DFT results

initially bare 4H-SiC(11-20) after adsorption of 11.2 HF per nm², removal of one surface atom as CF4(g), 1.07 nm² cell
functional: RPBE//r2SCAN+rVV10
remark: not checked against measurements; a rebuilt layer, which a real surface needn't reach; an upper bound
removal energy at the easiest site found, with any ligands taken from the surface: 9.24 eV

a single Ti adatom on Al(100)
functional: transition-state theory on PBEsol with r2SCAN+rVV10's prefactor
remark: the same calculation in r2SCAN+rVV10 missed its lab check on barriers; functionals disagree on its spin; the prefactor is assumed, and may be tenfold off
surface exchange rate per path for the adatom at 25 °C: 2.2e+09 s⁻¹
surface exchange rate per path for the adatom at 100 °C: 1e+10 s⁻¹
surface exchange rate per path for the adatom at 250 °C: 5.7e+10 s⁻¹
surface exchange rate per path for the adatom at 400 °C: 1.5e+11 s⁻¹

MgZnO2 (Pmc21) with Sb on 12.5% of the Mg sites (2.6×10²¹ cm⁻³), ordered alloy, periodic array of neutral dopants, at the undoped r2SCAN lattice, site symmetry m, no spin-orbit coupling
functional: TASK on r2SCAN geometries
remark: not checked against measurements; the host is distorted throughout the cell; another form is close in energy, and other methods may prefer it
calculated mean energy of the lowest majority-channel dopant-induced gap band relative to the valence-band maximum: 0.53 eV
calculated onset of the lowest majority-spin impurity band in the gap relative to E_VBM: 0.31 eV
calculated top of the lowest majority-spin impurity band in the gap above the valence band edge: 0.62 eV
occupation of the lowest in-gap majority-spin impurity band: 100 %
Sb character of the lowest majority spin in-gap impurity band: 20 %
share on Sb's neighbours of the lowest majority-spin impurity band in the gap: 58 %

clean Mo(110), C atom (in C14H20HfO; bonded to H, 2 C and Hf; one of 3 alike) of reacted Hf(MeCp)2Me(OMe) (rearranged), coverage 0.65 per nm²
functional: r2SCAN ΔSCF on r2SCAN+rVV10 geometries
remark: its lab check passed, but had no case like this; other products may be lower
C 1s BE (vs. EF, one-point calibration to experiment): 284.58 eV

zincblende gallium arsenide in #216, Mo(i), in the lowest form on its migration path
functional: r²SCAN
remark: this method missed its lab check
min eig(Pij), elastic dipole tensor, q = +2, EF − E_VBM = 0 (positive for expansion): 5.4 eV
middle principal elastic dipole moment at charge +2, Fermi level at VBM (sign convention: positive expands the crystal): 6.6 eV
P_max(q = +2, EF = E_VBM), largest eigenvalue of the elastic dipole tensor (positive = expansion): 6.6 eV

GaN(0001) at θ(F) = 0.75 ML with respect to top-layer Ga, with 3.8 × 10¹⁴ HF cm⁻² adsorbed, reaction HF(g) → HF(surface, split or whole), 1.05 nm² cell
functional: RPBE//r2SCAN+rVV10
remark: not checked against measurements; a rebuilt layer, which a real surface needn't reach; the polar slab has an unscreened field
average reaction energy from zero to this coverage: -0.91 eV
mean energy of reaction for raising the coverage from 1.9 per nm² to this value: -0.91 eV

amorphous 2:1:2 indium-gallium-zinc oxide, O atom (bonded to 1 In and 3 Zn; 2.53 Å from the defect) at interstitial H (charge -1; as a hydroxyl; nearest metals Zn at 2.4 Å, In at 2.5 Å, Zn at 2.7 Å, In at 2.9 Å and In at 3.0 Å)
functional: r²SCAN
remark: not checked against measurements; a learned potential made the glass; it may ionize in a larger cell; metals trap two of the electrons, and in HSE06 such forms are almost never as stable as charge +1; without the cell's charged background, about 0.2 eV higher per unit of positive charge; with the core hole its sign may differ
initial-state chemical shift of the O 1s binding energy from its mean in the defect-free film: 0.15 eV
initial-state chemical shift of the O 1s XPS binding energy from the same atom's defect-free value: -0.03 eV

clean AlN(10-10), C atom (bonded to 3 H and C; 2.4 Å above the adsorbate-free surface's top heavy atom; one of 2 alike) of intact adsorbed AlEt3, coverage 1.08 per nm²
functional: r2SCAN+rVV10
remark: partly dissociated, with a bond stretched by over 18%; at best metastable, as a reacted form is lower
minimum bond distance r_min(C–H): 1.09 Å
largest bond length d(C–H): 1.11 Å
C-C bond distance: 1.54 Å

amorphous Ga-Zn-O with Ga:Zn = 1:5, O atom (bonded to 4 Zn; 3.67 Å from the defect) at interstitial H (charge -1; as H on metal; nearest metals Zn at 1.6 Å, Zn at 1.8 Å, Zn at 3.1 Å, Zn at 3.2 Å and Ga at 3.3 Å)
functional: HSE06 on r2SCAN geometries
remark: such values missed their lab check; a learned potential made the glass; usually not the lowest form at this charge
nuclear quadrupole coupling constant C_Q of ¹⁷O: 2.11 MHz

amorphous Si2N2O with 1.7 NH2, 3.4 OH and 3.4 NH per nm², etch step (*O)Si(OH)3 + H2O(g) + H2O(g) → *OH + H2O(g) + Si(OH)4(g) (H2O breaking the last Si-O back bond, with a second H2O as the proton's relay; once the site has reacted with 2 H2O), at the Si that starts bonded to O at 1.62, O at 1.63, O at 1.63 and O at 1.68 Å, whose 1.68 Å bond breaks, 1.18 nm² cell
functional: r2SCAN+rVV10
remark: one patch of a glass that a learned potential made; one site of one small amorphous model; the surface is metastable, as it has a lower form
highest occupied level of the slab relative to the vacuum level before reaction: -5.47 eV
vacuum-aligned LUMO level of the starting slab: -1.11 eV

ZnInGaO4 in R3m, Ba on In's site, ordered model, charge -1, no free-carrier scattering, averaged over directions
functional: PBEsol (partly with r2SCAN force constants) + T-matrix and Boltzmann transport
remark: the same calculation in r2SCAN missed its lab check on dopants that give free carriers; the defect's scattering is probably a little low; the real, disordered material conducts heat much less well
kL (300 K, defect conc. 1e17 cm⁻³): 22.7 W/(m·K)
lattice thermal conductivity κL (300 K, 1e18 defects/cm³): 22.5 W/(m·K)
lattice thermal conductivity (LTC) with 1 × 10^19 defects/cm^3 at T = 300 K: 21.6 W/(m·K)
κ_latt(300 K) at a defect concentration of 1×10²⁰ cm⁻³: 18.2 W/(m·K)
κph (T = 300 K, n_def = 1 × 10²¹ cm⁻³): 10.6 W/(m·K)

cleavage of MoO2Cl2* into MoOCl2* + O* on a Mo3Si(110) slab terminated by Si and pre-covered by 3.7 N(CH3)2 per nm², 1.35 nm² cell
functional: r2SCAN+rVV10//rev-vdW-DF2
remark: the same calculation in rev-vdW-DF2 missed its lab check on clean surfaces' barriers; the layer rearranges into a higher form than its reference, and a lower one may exist; the search may have missed a lower arrangement of the layer
reaction barrier measured from the adsorbed reactant: 0.66 eV
Ea,app (from the gas-phase reactant): -2.40 eV
transition-state energy relative to that on the clean surface, both referenced to the gas phase: 0.07 eV